Simulation summary

Calculations on CuTi2O4 [Fd-3m] with a learned potential, on a structure that the potential relaxed and DFT didn't yield a MLIP-relaxed volume (no DFT relaxation) of 10.77 Å3/atom, a MLFF formation energy E_form of the MLFF-optimised structure without DFT re-optimisation of -2.601 eV per atom and a MLP-predicted formation energy with respect to competing phases for a structure relaxed by the MLP only, without DFT of 198 meV atom⁻¹.
With r²SCAN+rVV10, we obtain for the (100) surface plane of RhTaO₄ [I4₁md, No. 109] an E_surf of 1.49 J/m².
With r2SCAN, we obtain for the (013) surface plane of YMg₅ [P2₁/m, No. 11] a work function of 3.64 eV.
Calculations on InCrNbO₇ [Pca2₁, No. 29] with DD-r²SCANH with spin-orbit coupling yield a DD-r2SCANH minimum direct gap minus fundamental gap of 0.00 eV.
Calculations on the (101) surface plane of epsilon-Ti₂N with r2SCAN yield an E_surf of 2.75 J/m².
With r²SCAN+rVV10, we obtain for In23MoAs8Te24 [Cm] (remark: the magnetic order is undecided) a net magnetization of 0.05 μB per atom.
Calculations on Sm₂MgSi₂ [P4/mbm, No. 127] with r2SCAN yield an enthalpy of formation of -0.77 eV per atom.
With r²SCAN+rVV10, we obtain for YGaS₂ [R-3m, No. 166] a density ρ of 3.93 g/cc, an energy relative to the most stable decomposition products of 178 meV atom⁻¹ and an atomisation energy per atom of 4.91 eV per atom.
With r2SCAN, we obtain for CaTi₂O₅ [Cmcm, No. 63] a density ρ of 3.56 g/cc and an atomisation energy per atom of 6.53 eV per atom.
Calculations on Zn₈Be₈Ge₁₅WN₃₂ [P-4, No. 81] with B3LYP (remark: the magnetic order is undecided) yield a maximum local magnetic moment of 0.75 μB and a saturation magnetisation μ_0M_s of 0.03 T.
Calculations on KSc₄B₆O₂ [P-3m1, No. 164] with r2SCAN yield a bulk modulus B of 157 GPa.
With r2SCAN, we obtain for CsNa₂ [Fd-3m, No. 227] a modulus of rigidity of 2 GPa and a Young's modulus of elasticity of 6 GPa.
With r2SCAN, we obtain for PbLaMgTaO₆ [R3, No. 146] a density ρ of 8.34 g/cc, an energy relative to the most stable decomposition products of 17 meV atom⁻¹ and an atomisation energy per atom of 6.29 eV per atom.
Calculations on the (21-31) surface plane of LaNi₂Zn₃ [P6/mmm, No. 191] (spin-paired calculation) with r2SCAN yield an E_surf of 1.29 J/m².
With HSE06, we obtain for Gd6CrO12 [R-3] a calculated smallest valence-to-conduction band separation at the same k-point of 1.76 eV.
With r2SCAN, we obtain for Hf₅Si₃B [P6₃/mcm, No. 193] a net magnetization of 0.00 μB per atom.
With r2SCAN, we obtain for the (113) surface plane of ordered Mg₀.₅Zn₀.₅Se [P-4m2, No. 115] an E_surf of 0.62 J/m².
With r2SCAN, we obtain for Lu₃NbO₇ [C222₁, No. 20] a density ρ of 8.64 g/cc, an energy relative to the most stable decomposition products of 31 meV atom⁻¹ and an atomisation energy per atom of 7.17 eV per atom.
Calculations on the (2-10) surface of RbAgIn2Zr2F16 [P-1] with r2SCAN yield an E_surf of 0.37 J/m².
With r2SCAN, we obtain for Hf5B6 [Cmmm] a modulus of rigidity of 193 GPa and a Young's modulus of elasticity of 445 GPa.
Calculations on MgAuW₃N₅ [R3m, No. 160] with r2SCAN yield a bulk modulus B of 286 GPa.
Calculations on N on O's site in PbZrSiO5 [C2/c] with the study of a defect (r²SCAN, along one configuration coordinate) yield an acceptor-related photoluminescence bandwidth (room temperature) of 0.60 eV and a defect electron-phonon coupling strength (Huang-Rhys S) of 15.2.
With r²SCAN+rVV10, we obtain for ReTe2 [P-1] (elements: metals) (remark: another defect is cheaper) a minimum swap energy ΔE_swap over pairs of unlike atoms of 5.94 eV.
Calculations on CsThCo₄Ge₄ [P4/mmm, No. 123] with r2SCAN yield a cell volume per atom of 20.5 Å3/atom.
With PBEsol, we obtain for CaAgP [P6₃/mmc, No. 194] an enthalpy of formation of -0.78 eV per atom.
With r2SCAN, we obtain for Ba₄Nb₁₄O₂₃ [Cmmm, No. 65] a calculated VBM–CBM gap of 0.00 eV.
With a learned potential, on a structure that the potential relaxed and DFT didn't, we obtain for CaSi₄O₉ [Ama2, No. 40] a MLIP-relaxed volume (no DFT relaxation) of 13.39 Å3/atom, a MLFF formation energy E_form of the MLFF-optimised structure without DFT re-optimisation of -3.191 eV per atom and a MLP-predicted formation energy with respect to competing phases for a structure relaxed by the MLP only, without DFT of 79 meV atom⁻¹.
With r2SCAN, we obtain for Y₆Ni₂₃ [R3m, No. 160] (remark: the magnetic order is undecided) a saturation magnetisation μ_0M_s of 0.20 T, a magnitude of the spin polarisation P at the Fermi energy of 43 % and an E(lowest non-FM order) − E(FM) of 1 meV per magnetic atom.
With RPBE, we obtain for the (110) surface plane of Zr₂CN [P4/nmm, No. 129] (slab: large) an Ead of H using RPBE of 0.07 eV.
With r2SCAN, we obtain for the (10-10) surface plane of WTc₃ [P6₃/mmc, No. 194] an E_surf of 2.51 J/m².
With r2SCAN, we obtain for ThPa₃V₅Si₃O₂₈ [P1, No. 1] an enthalpy of formation of -3.08 eV per atom.
With r2SCAN, we obtain for the (211) surface plane of NiPtAl₂ [Fm-3m, No. 225] (spin-paired calculation) a work function of 4.59 eV.